DFT results

| crystal | space group | system | method | workfunction [eV] |
|---|---|---|---|---|
| ordered Ba0.5Sr0.5Mg(010) slab | Cm | 6.1 Å thick layer | DFT-PBE | 2.71 |